Computed values

## Ge4SSe3 (Pm, no. 6), biaxially strained by -1% in the (001) plane
LDA results
CBM effective mass: 0.22 m0

## Ca2ZrHfO6 (Fm-3m, no. 225), in the Sr2ZrHfO6 lattice
mBJ results
CBM effective mass: 0.66 m0

## zinc blende CdS (F-43m, no. 216), biaxially strained by +1.5% in the (110) plane
GLLB-SC results
CBM effective mass: 0.17 m0
observed: unstrained CdS (P63mc): electron mass 0.21 m_e (average weighted mass)

## Ga2AlP2Sb (I-4m2, no. 119)
PBE+D3(BJ)+SOC results
CBM effective mass: 0.08 m0

## ScInO3 (R32, no. 155)
GGA-PBE results
CBM effective mass: 0.35 m0

## Cs2PNO6 (Pm, no. 6)
GGA-PBEsol results
CBM effective mass: 1.03 m0

## HgZnS2 (P3m1, no. 156)
LDA results
CBM effective mass: 0.06 m0

## BaSrZr2O6 (Fm-3m, no. 225)
GGA-PBE results
CBM effective mass: 0.49 m0

## Pb4Sn2Nb2O13 (Imm2, no. 44)
GGA-PBEsol results
CBM effective mass: 0.35 m0

## PbZnSeTe (P3m1)
RPBE results
CBM effective mass: 0.15 m0

## InPO4 (I4_1/amd, no. 141)
r²SCAN results
CBM effective mass: 0.36 m0

## Sc3InN4 (P2_1/m, no. 11), +1.5% strain applied along the [100] axis
r²SCAN results
CBM effective mass: 0.45 m0